formula & symmetry & case & method & remark & result \\
\hline
amorphous In-Ga-Zn oxide (In:Ga:Zn = 5:1:6) & - & In atom (bonded to 4 O and 1 H; to 5 O without the defect; 2.28 Å from the defect) at an O vacancy holding one H (charge +1; as H on metal; the missing O was bonded to 2 In and 2 Zn; nearest metals Zn at 2.0 Å, In at 2.2 Å, Zn at 2.2 Å, In at 2.3 Å and Ga at 3.7 Å) & r²SCAN & not checked against measurements; a learned potential made the glass; without the cell's charged background, about 0.2 eV higher per unit of positive charge; with the core hole its sign may differ & initial-state In 1s binding-energy shift (relative to its element's mean in the defect-free film) 0.00 eV; initial-state In 1s binding-energy shift (relative to the same atom without the defect) 0.42 eV \\
amorphous InGaZnO4 of low density (5.24 g/cm³) & - & O atom (neighbours Ga at 1.79 Å (which has 4 O), Ga at 1.87 Å (5 O), Zn at 1.91 Å (4 O)), defect-free, quenched sample 3 & r²SCAN & not checked against measurements; a learned potential made the glass & initial-state O 1s binding-energy shift (relative to its element's mean in the defect-free film) -0.49 eV \\
Mo & Im-3m & isolated [111] wire in vacuum, 2.11 nm in diameter,, 61 atoms per unit cell, T = 300 K, transport along the wire axis & RPBE on rescaled r²SCAN geometries & not checked against measurements; the k-mesh may miscount a channel & ballistic conductance 55.5 G₀; ballistic conductance per cross-sectional area 1.21 ×10¹⁵ S/m²; ratio to the bulk's ballistic conductance per area 0.993; ratio to the bulk's conductivity (at the same constant relaxation time) 0.666 \\
CH₃CCCCH₃ adsorbed on the Al/Rh-terminated RhAl(110) surface & - & - & r²SCAN+rVV10//rev-vdW-DF2 & the same calculation in rev-vdW-DF2 missed its lab check & formation energy (against CH4(g) and H2(g)) 5.97 eV \\
otherwise H-terminated Si(001)-(2×1) & - & reaction SnCl2(g) → SnCl2* (addition to dangling bonds; the Sn atom bridges the two sites) at the two atoms of one dimer (bare Ge and bare Ge), cell area 2.36 nm² & r²SCAN+rVV10 & its k-points omit Γ, so the gap may be too wide & highest occupied level of the slab (before the step, relative to vacuum) -5.28 eV; lowest unoccupied level of the slab (before the step, relative to vacuum) -4.05 eV \\
SiH₂Cl₂ adsorbate on PtSi(011) with Si termination, indexed with axes b < a < c & - & - & r²SCAN+rVV10//rev-vdW-DF2 & the same calculation in rev-vdW-DF2 missed its lab check & adsorption energy (negative if bound) -0.40 eV; formation energy (against HCl(g), SiH4(g) and H2(g)) -2.07 eV \\
Heusler InAg₂Sc & - & after r2SCAN structural relaxation & r²SCAN & - & product ρλ of resistivity and mean free path (constant mean free path) 15.4 ×10⁻¹⁶ Ω m² \\
W–Au pair (neutral atoms, isolated) & - & lowest electronic state found, unrestricted calculation & scalar-relativistic r²SCAN & - & net number of unpaired spins (1 Å apart) 5; net number of unpaired spins (1.1 Å apart) 5; net number of unpaired spins (1.2 Å apart) 5; net number of unpaired spins (1.3 Å apart) 5; net number of unpaired spins (1.4 Å apart) 5; net number of unpaired spins (1.5 Å apart) 5 \\
elementary step CNC(CH₃)NC* + * → CH₃CNC* + CN* on Ru(10-15) & - & - & harmonic transition-state theory on RPBE//rev-vdW-DF2 & - & log10 of the forward rate constant in s⁻¹ (200 °C) 7.3; log10 of the forward rate constant in s⁻¹ (300 °C) 8.3; log10 of the forward rate constant in s⁻¹ (400 °C) 9.1; log10 of the backward rate constant in s⁻¹ (300 °C, per site at unit coverages) 1.1 \\
gaseous IrMeF2⁺ & - & quartet, cation of: difluoro(methyl)iridium & B2GP-PLYP-D3(BJ)//ωB97X-D3(BJ) & the doublet is spin-contaminated, so the true gap may differ much & electronic energy of the doublet relative to the quartet 0.43 eV \\
indium gallium oxide (amorphous, 2 In per 1 Ga) & - & Ga atom (bonded to 4 O at 1.82 to 1.90 Å), defect-free quenched configuration #2 & HSE06 on r²SCAN geometries & such values missed their lab check; a learned potential made the glass & quadrupole coupling C_Q of ⁷¹Ga 16.9 MHz \\
clean (110) facet of W & - & reaction HfCp2Cl2 → C10H9Cl2Hf* + H* (by C-H scission; HfCp2Cl2 = dichlorobis(cyclopentadienyl)hafnium) at a full inhibitor layer of butanethiol (bound by BuSH → C4H9* + S* + ½ H2; 2.7 per nm²), surface cell area 1.48 nm² & r²SCAN+rVV10 & the inhibitors move aside, over an unknown barrier & reacting C-H distance at the transition state 1.55 Å; reacting H-W distance at the transition state 1.78 Å; reacting C-W distance at the transition state 2.37 Å \\